{"compound": "Ag2ZnSnS4", "space_group": "P-42m", "system": "P-42m order with 33% unlike pairs", "method": "PET-OMat-S (machine-learned potential)", "largest normal-mode wavenumber at the simulation cell's Brillouin-zone center [cm⁻¹]": 340.1, "relative energy vs. P-42c ordering [meV/atom]": 165.6}
{"compound": "Na2TeF6", "space_group": "No. 162", "system": "ordered, space group P-31m, 33% unlike pairs", "method": "PET-MAD-S 1.6+D3(BJ) (machine-learned potential)", "largest normal-mode wavenumber at the simulation cell's Brillouin-zone center [cm⁻¹]": 513.8, "relative energy vs. P312 ordering [meV/atom]": 364.3}
{"compound": "CrSn2", "space_group": "No. 140", "method": "SevenNet-0 (machine-learned potential)", "largest normal-mode wavenumber at the simulation cell's Brillouin-zone center [cm⁻¹]": 188.6}
{"compound": "Ti2MoSn", "space_group": "No. 131", "method": "PET-OMat-S (machine-learned potential)", "largest normal-mode wavenumber at the simulation cell's Brillouin-zone center [cm⁻¹]": 324.6}